Simulation summary

Within HSE, AuSn2Bi3 (Cc) is found to have an average DOS within approximately ±0.4 eV of the Fermi level of 0.170 states/eV per atom.

Within PET-OMat-S (machine-learned potential), ZrTiC2 (P-3m1) is found to have a B0 of 230 GPa.

NaSiH (P2₁/m, No. 11) was studied in AM05 (remark: without LO-TO splitting), where its highest phonon wavenumber at q = 0 (without LO–TO splitting) equals 1798 cm-1.

Within GGA-PBEsol, Ra₂LaSbO₆ (R3̄, No. 148) (-0.75% uniaxial strain along [11-20]) (remark: without LO-TO splitting) is found to have a highest phonon wavenumber at q = 0 (without LO–TO splitting) of 705 cm-1.